{"formula": "bare monoclinic HfO2(001)", "case": "F atom (in BF2; bonded to B) of reacted BF3 (split into BF2 (on Hf and O) and F (on Hf)), coverage 0.95 per nm²", "xc": "HSE06 ΔSCF on r2SCAN+rVV10 geometries", "remark": "its lab check passed, but had no case like this; the surface is metastable, as it has a lower form; other products may be lower", "F 1s binding energy (referenced to the vacuum level of the adsorbate-free surface, calibrated to one measured line) [eV]": 691.22}